CdHg3ZnS5 [R3m], at 1.5 GPa / BEEF-vdW / volume per atom 25.3 A^3/atom
ZrTi2S2Se4 [P3m1] / r2SCAN+D3(BJ) / volume per atom 22.2 A^3/atom